DFT results

Crystal, System, Functional, Remark, Result
a-SiO2 with 4.1 surface OH sites per nm², "band of the Si-O stretch of O bonded to Hf and Si (the lower in wavenumber of 2 such; one mode per cell) at the reacting site after the step O-H* + O-Hf(C5H5)(NMe2)2* → (O)2Hf(C5H5)(NMe2)* + HNMe2 (earlier: HfCp(NMe2)3 binds at O-H and loses NMe2 as HNMe2), A_cell = 1.5 nm²", rev-vdW-DF2, "not checked against measurements; one small patch, and a learned potential made the glass; the product may have lower forms", absolute IR intensity A per cell (E-field perpendicular to the surface) 1.3 km/mol
H-passivated Si(100)-2×1 surface made up of H–Si–Si–H dimers, "band of the antisymmetric deformation of CH3 bonded to N (mixed with the antisymmetric deformation of CH3 bonded to C; the lower in wavenumber of 2 such; one mode per cell) at the reacting site after the step Si-H* + Hf(NEtMe)4 → Si-NEtMe* + HfH(NEtMe)3, A_cell = 1.2 nm²", DFT-PBEsol, "not checked against measurements; the product may have lower forms; rough, from few k-points", IR intensity per cell summed over both in-plane directions 37 km/mol